Simulation summary

DFT (r2SCAN) predicts that rhombohedral Sb6O8S (No. 148) has an enthalpy of formation of -1.22 eV atom⁻¹.

r2SCAN+rVV10 predicts that tetragonal Ir10NiAg (No. 139) has an enthalpy of formation of 0.13 eV atom⁻¹.